DFT results

At the PET-OMat-S (machine-learned potential) level, a (010) slab of monoclinic Ca2Cu2Si (C2/c) (11.0 Å film) shows a specific surface energy of 0.8 J/m^2.

At the r2SCAN level, monoclinic Ca3LaRh4Sn8 (Cm) shows a mass per unit volume of 7.434 g/cm3, a mean nearest-neighbour distance of 2.810 Å, a lattice parameter a of 8.773 Å, a b lattice parameter of 14.96 Å, a cell length c of 5.934 Å and a β angle of the conventional unit cell of 111.7 deg.

According to r2SCAN, a neutral Ti-on-Ta antisite defect (TiTa) in tetragonal Ti2TaFe (P4/mmm) (32-atom cell, from the pure elements) has an energy of formation of -0.1 eV.

According to MS2, the (0001) surface of Mg2Ga (P63/mmc) (7.2 Å film) has a specific surface energy of 0.6 J/m^2.

At the r2SCAN level, trigonal NaBa3Ta2O9 (P-3m1) shows a lattice parameter a of 5.881 Å and a cell length c of 7.313 Å.

At the SCAN level, orthorhombic LiMgInO3 (Imm2) shows a calculated bandgap of 3.3 eV.

According to mBEEF, a (11-20) slab of hexagonal Ni3GeSi (P-6m2) (9.5 Å film) has a mean density of states in a window of roughly ±0.2 eV centred on E_F of 0.572 states/eV per atom.

At the MACE-MPA-0 (machine-learned potential) level, In2SnTeO8 (Cmmm) (remark: without LO-TO splitting) shows a highest-frequency Γ mode without LO–TO splitting of 697 cm-1.

According to r2SCAN, a (11-20) slab of rhombohedral La2CoNiO6 (R-3) (10.9 Å film) has a CBM depth below vacuum of 5.1 eV.

At the MVS level, a neutral vacant H site (VH) in rhombohedral YC3O6H3 (R3m) (26-atom cell) shows a net μ_spin per cell of 1.001 Bohr magnetons and a maximum local spin moment of 0.360 Bohr magnetons.

At the PBEsol level, a neutral Si vacancy in K2SiH6 (P-3m1) (54-atom cell, from the pure elements) shows an energy of formation of 1.8 eV.

At the r2SCAN level, a (110) slab of tetragonal Hf2Zr2NbN5 (I4mm) (6.7 Å film) shows a mean nearest-neighbour distance of 2.181 Å, a slab thickness between the outermost nuclei of 4.782 Å and a min. internuclear distance of 2.016 Å.

According to HSE06, a neutral Rb vacancy (4-fold site) in Rb3NiO2 (P41212) (24-atom cell) (remark: doubtful) has a calculated largest gap near E_F of 0.846 eV.

At the MS-B86bl level, Zr8Ga4CN3 (P-3m1) shows a mean density of states in a window of roughly ±0.4 eV centred on E_F of 0.338 states/eV per atom.

According to HSE06, a (010) slab of orthorhombic TlI3 (Pnma) (12.4 Å film) has a mean nearest-neighbour distance of 3.038 Å, a slab thickness between the outermost nuclei of 10.34 Å and a min. internuclear distance of 2.821 Å.

According to r2SCAN, a (100) slab of tetragonal HfNiGe2 (P4/nmm) (9.5 Å film) has a work function of 4.4 eV.

According to M08-HX, monoclinic ordered Mg0.25Zn0.75WO4 (P2) has a calculated largest gap near E_F of 7.734 eV and a calculated HOMO-LUMO energy gap ΔE_HL of 7.734 eV.

At the rMS-RPBEl level, a Te substitutional on Se (TeSe) in a sheet of Th2S2SeH2 (1 in 4) (remark: doubtful: it includes the strain energy of another functional's geometry) shows a substitution energy of 0.9 eV.

At the PBEsol level, a thin (001)-oriented layer of FeF2 (about 10 Å thick, with Br for the outermost F) shows a magnetic moment of 1.3 μB per atom.

At the PBEsol level, a neutral Ge-on-Si antisite defect (GeSi) (next to 2 Ge and 2 Si) in rhombohedral ordered Si0.5Ge0.5 (R3) (32-atom cell) shows a mean density of states in a window of roughly ±0.4 eV centred on E_F of 0.197 states/eV per atom.

At the PBEsol level, hexagonal BaMg3 (P63/mmc) shows a mean density of states in a window of roughly ±0.2 eV centred on E_F of 1.026 states/eV per atom.

At the PBEsol level, a Fe substitutional on Ni (FeNi) (11-fold site) in hexagonal Ni2Ge (P63/mmc) (1 in 24) shows a substitution energy of 0.5 eV.

According to rev-vdW-DF2, the (10-10) surface of kotulskite (PdTe) (P63/mmc) (10.8 Å film) has a specific surface energy of 0.7 J/m^2.

At the r2SCAN level, trigonal TiTaC2 (P-3m1) shows an E_form of -0.9 eV per atom.

According to MGGAC, a (010) slab of monoclinic Sc2PtSn (P21/m) (8.8 Å film) has a work function of 3.9 eV.

According to PBEsol, tetragonal Ni7PtSi4 (I-42m) has a bulk modulus K of 191 GPa.

According to PBEsol+DMFT, the (010) surface of LaYFe2CGe2 (Cm) (4.0 Å film) has a max. long-lived d moment (PM state) of 0.515 Bohr magnetons, a max. d-shell μ_inst of 1.849 Bohr magnetons and a quasiparticle mass enhancement 1/Z of 1.377.

At the vdW-DF2 level, a neutral vacant Pd site (VPd) (site 5 of 5) in tetragonal La3TiPd12 (P4/mmm) (32-atom cell, from the pure elements) (remark: doubtful: it includes the strain energy of another functional's geometry) shows an energy of formation of 0.6 eV.

At the PET-MAD-S 1.6 (machine-learned potential) level, TiRh2Al (I4/mmm) shows a bulk modulus K of 187 GPa.

At the LDA level, a (110) slab of monoclinic Fe2Ni5 (C2/c) (8.0 Å film) shows a magnetic moment of 1.3 μB per atom.

According to r²SCAN+D3(BJ), a Pb substitutional on Sn (PbSn) in hexagonal WSnS2Se2 (P-6m2) (1 in 4) has a lattice parameter a of 3.347 Å, a cell length c of 13.32 Å, an average nearest-neighbor distance at the 6-coordinate dopant site of 2.859 Å and a per-atom volume change ΔV/V_0 of -0.067 %.

At the rMS-RPBEl level, CaMg2CdTeSe3 (Immm) shows a cell volume per atom of 25 Å^3/atom.